Calculated properties

At the LDA level, polar orthorhombic (Pca21) Hf0.5Zr0.5O2 with Y on 6.25% of the cation sites and Ta on 6.25% of the cation sites ((001) film at 0% biaxial strain, one quasi-random Hf14Zr14Y2Ta2O64 cell, uniform polarization reversal with the polar and spacer layers swapping roles) (remark: the same calculation in r2SCAN+rVV10 missed its lab check; real films switch at far lower fields) shows a homogeneous-switching coercive field from the path's steepest slope, forward of 12.2 MV/cm and an intrinsic coercive field from the maximum slope of the switching path, backward of 12.3 MV/cm.
At the r²SCAN level, Pca2₁ ZrO<sub>2</sub> with 6.25% V on cation sites and 3.12% N on anion sites (no applied stress, one quasirandom Zr<sub>30</sub>V<sub>2</sub>O<sub>62</sub>N<sub>2</sub> supercell, single-domain homogeneous reversal by way of the T phase (P4_2/nmc)) (remark: the same calculation in r2SCAN+rVV10 missed its lab check; real films switch at far lower fields) shows a homogeneous-switching coercive field from the path's steepest slope, forward of 11.6 MV/cm and an intrinsic coercive field from the maximum slope of the switching path, backward of 11.9 MV/cm.
At the r²SCAN level, polar orthorhombic (Pca21) HfO2 with uncompensated vacancies on 3.12% of the O sites ((111) film at 0% biaxial strain, Hf32O62 cell, uniform polarization reversal with oxygen crossing the cation planes, through Pbcm) (remark: the same calculation in r2SCAN+rVV10 missed its lab check; real films switch at far lower fields) shows a homogeneous-switching coercive field from the path's steepest slope, forward of 17.6 MV/cm and an intrinsic coercive field from the maximum slope of the switching path, backward of 17.6 MV/cm.
At the GGA-PBEsol level, vacancy-compensated Al-doped Pca2₁ HfO<sub>2</sub>, Al on 12.5% of cation sites and vacancies on 3.12% of O sites (film orientation (111), biaxial strain -2%, one Hf<sub>28</sub>Al<sub>4</sub>O<sub>62</sub> SQS, switching path: uniform, via tetragonal) (remark: the same calculation in r2SCAN+rVV10 missed its lab check; a more distorted form of the stress-free polar phase is lower; the tetragonal structure is distorted; real films switch at far lower fields) shows a homogeneous-switching coercive field from the path's steepest slope, forward of 11.4 MV/cm and an intrinsic coercive field from the maximum slope of the switching path, backward of 21.5 MV/cm.
At the r2SCAN+rVV10 level, polar orthorhombic (Pca21) HfO2 with Sc on 6.25% of the cation sites and compensating vacancies on 1.56% of the O sites ((001) film at +1% biaxial strain, one quasi-random Hf30Sc2O63 cell, uniform polarization reversal with the polar and spacer layers swapping roles) (remark: this method missed its lab check; real films switch at far lower fields) shows a homogeneous-switching coercive field from the path's steepest slope, forward of 25.6 MV/cm and an intrinsic coercive field from the maximum slope of the switching path, backward of 25.8 MV/cm.
At the LDA level, polar orthorhombic (Pca21) HfO2 with Sr on 3.12% of the cation sites, compensating vacancies on 1.56% of the O sites and uncompensated vacancies on 1.56% of the O sites (stress-free, one quasi-random Hf31SrO62 cell, uniform polarization reversal with oxygen crossing the cation planes, through Pbcm) (remark: the same calculation in r2SCAN+rVV10 missed its lab check; real films switch at far lower fields) shows a homogeneous-switching coercive field from the path's steepest slope, forward of 18.8 MV/cm and an intrinsic coercive field from the maximum slope of the switching path, backward of 18.7 MV/cm.
According to GGA-PBEsol, vacancy-compensated Be-doped Pca2₁ Hf<sub>0.5</sub>Zr<sub>0.5</sub>O<sub>2</sub>, Be on 3.12% of cation sites and vacancies on 1.56% of O sites (film orientation (111), biaxial strain 0%, one Zr<sub>16</sub>Hf<sub>15</sub>BeO<sub>63</sub> SQS, switching path: uniform, via tetragonal) (remark: the same calculation in r2SCAN+rVV10 missed its lab check; the tetragonal structure is distorted; real films switch at far lower fields) has a homogeneous-switching coercive field from the path's steepest slope, forward of 12.1 MV/cm and an intrinsic coercive field from the maximum slope of the switching path, backward of 9.6 MV/cm.
At the LDA level, wurtzite AlN carrying Si on the cation sublattice at 4.17% site occupancy and C on the anion sublattice at 4.17% site occupancy (zero external stress, single Al<sub>46</sub>Si<sub>2</sub>C<sub>2</sub>N<sub>46</sub> SQS cell, concerted ferroelectric switching via layered hexagonal geometry) (remark: the same calculation in r2SCAN+rVV10 missed its lab check; real films switch at far lower fields) shows a homogeneous-switching coercive field from the path's steepest slope, forward of 28.3 MV/cm and an intrinsic coercive field from the maximum slope of the switching path, backward of 28.7 MV/cm.
According to LDA, wurtzite Al<sub>0.75</sub>Sc<sub>0.25</sub>N alloyed with Ca and Zr at 8.33% and 8.33% of the cation sites, respectively (zero external stress, single Al<sub>28</sub>Sc<sub>12</sub>Zr<sub>4</sub>Ca<sub>4</sub>N<sub>48</sub> SQS cell, concerted ferroelectric switching via layered hexagonal geometry) (remark: the same calculation in r2SCAN+rVV10 missed its lab check; real films switch at far lower fields) has a homogeneous-switching coercive field from the path's steepest slope, forward of 7.0 MV/cm and an intrinsic coercive field from the maximum slope of the switching path, backward of 6.3 MV/cm.
At the r²SCAN level, wurtzite GaN alloyed with Be and Hf at 25% and 25% of the cation sites, respectively (zero external stress, single Ga<sub>24</sub>Be<sub>12</sub>Hf<sub>12</sub>N<sub>48</sub> SQS cell, concerted ferroelectric switching via layered hexagonal geometry) (remark: the same calculation in r2SCAN+rVV10 missed its lab check; real films switch at far lower fields) shows a homogeneous-switching coercive field from the path's steepest slope, forward of 23.6 MV/cm and an intrinsic coercive field from the maximum slope of the switching path, backward of 20.3 MV/cm.
At the r2SCAN+rVV10 level, vacancy-compensated In-doped Pca2₁ ZrO<sub>2</sub>, In on 6.25% of cation sites and vacancies on 1.56% of O sites ((111) film with ε<sub>xx</sub> = ε<sub>yy</sub> = -2% in the film plane, one Zr<sub>30</sub>In<sub>2</sub>O<sub>63</sub> SQS supercell, homogeneous reversal via space group Pbcm, O atoms traversing the cation planes) (remark: this method missed its lab check; real films switch at far lower fields) shows a homogeneous-switching coercive field from the path's steepest slope, forward of 16.3 MV/cm and an intrinsic coercive field from the maximum slope of the switching path, backward of 13.5 MV/cm.
At the GGA-PBEsol level, wurtzite AlN alloyed with Zn and Zr at 8.33% and 8.33% of the cation sites, respectively ((0001) epitaxial film, biaxial strain of +1%, alloy modelled by one Al<sub>40</sub>Zn<sub>4</sub>Zr<sub>4</sub>N<sub>48</sub> SQS, spatially uniform P reversal passing through hexagonal BN-like layers) (remark: the same calculation in r2SCAN+rVV10 missed its lab check; real films switch at far lower fields) shows a homogeneous-switching coercive field from the path's steepest slope, forward of 23.9 MV/cm and an intrinsic coercive field from the maximum slope of the switching path, backward of 24.1 MV/cm.
At the r2SCAN+rVV10 level, polar orthorhombic (Pca21) ZrO2 with uncompensated vacancies on 3.12% of the O sites ((111) film at 0% biaxial strain, Zr32O62 cell, uniform polarization reversal with oxygen crossing the cation planes, through Pbcm) (remark: this method missed its lab check; real films switch at far lower fields) shows a homogeneous-switching coercive field from the path's steepest slope, forward of 12.8 MV/cm and an intrinsic coercive field from the maximum slope of the switching path, backward of 12.7 MV/cm.
At the r²SCAN level, wurtzite AlN with Zn on 25% of the cation sites and Sn on 25% of the cation sites (stress-free, one quasi-random Al24Zn12Sn12N48 cell, uniform polarization reversal through the layered hexagonal structure) (remark: the same calculation in r2SCAN+rVV10 missed its lab check; real films switch at far lower fields) shows a homogeneous-switching coercive field from the path's steepest slope, forward of 30.2 MV/cm and an intrinsic coercive field from the maximum slope of the switching path, backward of 30.7 MV/cm.
At the r2SCAN+rVV10 level, vacancy-compensated Ca-doped Pca2₁ Hf<sub>0.25</sub>Zr<sub>0.75</sub>O<sub>2</sub>, Ca on 3.12% of cation sites and vacancies on 1.56% of O sites (unstressed, one Zr<sub>24</sub>Hf<sub>7</sub>CaO<sub>63</sub> SQS, uniform polarization inversion, SA-type oxygen displacement across the cation planes, Pbcm structure on the path) (remark: this method missed its lab check; real films switch at far lower fields) shows a homogeneous-switching coercive field from the path's steepest slope, forward of 15.3 MV/cm and an intrinsic coercive field from the maximum slope of the switching path, backward of 15.4 MV/cm.
According to LDA, vacancy-compensated Gd-doped Pca2₁ HfO<sub>2</sub>, Gd on 12.5% of cation sites and vacancies on 3.12% of O sites ((001) film with ε<sub>xx</sub> = ε<sub>yy</sub> = +2% in the film plane, one Hf<sub>28</sub>Gd<sub>4</sub>O<sub>62</sub> SQS supercell, homogeneous reversal via space group Pbcm, O atoms traversing the cation planes) (remark: the same calculation in r2SCAN+rVV10 missed its lab check; real films switch at far lower fields) has a homogeneous-switching coercive field from the path's steepest slope, forward of 18.6 MV/cm and an intrinsic coercive field from the maximum slope of the switching path, backward of 27.7 MV/cm.
According to LDA, Pca2₁ Hf<sub>0.5</sub>Zr<sub>0.5</sub>O<sub>2</sub> with an uncompensated oxygen-vacancy concentration of 1.56% of the O sublattice ((001) film with ε<sub>xx</sub> = ε<sub>yy</sub> = 0% in the film plane, one Hf<sub>16</sub>Zr<sub>16</sub>O<sub>63</sub> SQS supercell, homogeneous reversal via space group Pbcm, O atoms traversing the cation planes) (remark: the same calculation in r2SCAN+rVV10 missed its lab check; real films switch at far lower fields) has a homogeneous-switching coercive field from the path's steepest slope, forward of 16.4 MV/cm and an intrinsic coercive field from the maximum slope of the switching path, backward of 16.3 MV/cm.
According to GGA-PBEsol, vacancy-compensated Pr-doped Pca2₁ Hf<sub>0.5</sub>Zr<sub>0.5</sub>O<sub>2</sub>, Pr on 6.25% of cation sites and vacancies on 1.56% of O sites (no applied stress, one quasirandom Hf<sub>15</sub>Zr<sub>15</sub>Pr<sub>2</sub>O<sub>63</sub> supercell, single-domain homogeneous reversal by way of the T phase (P4_2/nmc)) (remark: the same calculation in r2SCAN+rVV10 missed its lab check; the tetragonal structure is distorted; real films switch at far lower fields) has a homogeneous-switching coercive field from the path's steepest slope, forward of 11.8 MV/cm and an intrinsic coercive field from the maximum slope of the switching path, backward of 9.9 MV/cm.
At the r2SCAN+rVV10 level, vacancy-compensated Eu-doped Pca2₁ Hf<sub>0.5</sub>Zr<sub>0.5</sub>O<sub>2</sub>, Eu on 6.25% of cation sites and vacancies on 1.56% of O sites (no applied stress, one quasirandom Hf<sub>15</sub>Zr<sub>15</sub>Eu<sub>2</sub>O<sub>63</sub> supercell, single-domain homogeneous reversal by way of the T phase (P4_2/nmc)) (remark: this method missed its lab check; the tetragonal structure is distorted; real films switch at far lower fields) shows a homogeneous-switching coercive field from the path's steepest slope, forward of 11.5 MV/cm and an intrinsic coercive field from the maximum slope of the switching path, backward of 7.8 MV/cm.
At the GGA-PBEsol level, polar orthorhombic (Pca21) Hf<sub>0.5</sub>Zr<sub>0.5</sub>O<sub>2</sub> with Ca on 3.12% of the cation sites and W on 3.12% of the cation sites (no applied stress, one quasirandom Hf<sub>15</sub>Zr<sub>15</sub>CaWO<sub>64</sub> supercell, single-domain homogeneous reversal by way of the T phase (P4_2/nmc)) (remark: the same calculation in r2SCAN+rVV10 missed its lab check; real films switch at far lower fields) shows a homogeneous-switching coercive field from the path's steepest slope, forward of 11.1 MV/cm and an intrinsic coercive field from the maximum slope of the switching path, backward of 10.8 MV/cm.
At the GGA-PBEsol level, polar orthorhombic (Pca21) Hf0.5Zr0.5O2 with Sc on 9.38% of the cation sites and V on 9.38% of the cation sites (stress-free, one quasi-random Hf13Zr13Sc3V3O64 cell, uniform polarization reversal with oxygen crossing the cation planes, through Pbcm) (remark: the same calculation in r2SCAN+rVV10 missed its lab check; real films switch at far lower fields) shows a homogeneous-switching coercive field from the path's steepest slope, forward of 13.6 MV/cm and an intrinsic coercive field from the maximum slope of the switching path, backward of 10.2 MV/cm.
According to GGA-PBEsol, vacancy-compensated Lu-doped Pca2₁ Hf<sub>0.5</sub>Zr<sub>0.5</sub>O<sub>2</sub>, Lu on 6.25% of cation sites and vacancies on 1.56% of O sites ((001) film with ε<sub>xx</sub> = ε<sub>yy</sub> = +2% in the film plane, one Hf<sub>15</sub>Zr<sub>15</sub>Lu<sub>2</sub>O<sub>63</sub> SQS supercell, homogeneous reversal via space group Pbcm, O atoms traversing the cation planes) (remark: the same calculation in r2SCAN+rVV10 missed its lab check; real films switch at far lower fields) has a homogeneous-switching coercive field from the path's steepest slope, forward of 16.9 MV/cm and an intrinsic coercive field from the maximum slope of the switching path, backward of 16.1 MV/cm.
According to r²SCAN, wurtzite GaN alloyed with Be and Ge at 8.33% and 8.33% of the cation sites, respectively (zero external stress, single Ga<sub>40</sub>Be<sub>4</sub>Ge<sub>4</sub>N<sub>48</sub> SQS cell, concerted ferroelectric switching via layered hexagonal geometry) (remark: the same calculation in r2SCAN+rVV10 missed its lab check; real films switch at far lower fields) has a homogeneous-switching coercive field from the path's steepest slope, forward of 36.6 MV/cm and an intrinsic coercive field from the maximum slope of the switching path, backward of 36.1 MV/cm.
At the GGA-PBEsol level, polar orthorhombic (Pca21) ZrO<sub>2</sub> with Al on 6.25% of the cation sites and Ta on 6.25% of the cation sites (film orientation (001), biaxial strain -2%, one Zr<sub>28</sub>Al<sub>2</sub>Ta<sub>2</sub>O<sub>64</sub> SQS, switching path: uniform, via tetragonal) (remark: the same calculation in r2SCAN+rVV10 missed its lab check; real films switch at far lower fields) shows a homogeneous-switching coercive field from the path's steepest slope, forward of 9.0 MV/cm and an intrinsic coercive field from the maximum slope of the switching path, backward of 10.4 MV/cm.